{"formula": "α-cristobalite SiO2(101) slab bearing 4.9 single silanols (≡Si-OH) per square nanometer of surface", "case": "band of the O-H stretch of hydrogen-bonded OH bonded to Si (the higher in wavenumber of 2 such; one mode per cell) at the reacting site after the step O-H* + SiMe3(OEt) → O-SiMe2(OEt)* + CH4, computational cell 1.6 nm² in area", "xc": "rev-vdW-DF2", "remark": "not checked against measurements; the product may have lower forms", "infrared band strength per cell for out-of-plane polarisation [km/mol]": 200}